Computed values

With B3LYP-D4/C-PCM with no outer waters, we obtain for the Fe(C₃H₂O₄)₂(H₂O)₂²⁻ ion in water solution (octahedral, quintet, ligand bound by 4 carboxyl O; ligand, in any protonation state: malonate) a length of the shortest bond between Fe and a carboxyl O of the ligand of 2.071 Å, a maximum Fe–O(carboxyl) bond distance of 2.139 Å and a r(Fe–O_water) of 2.240 Å.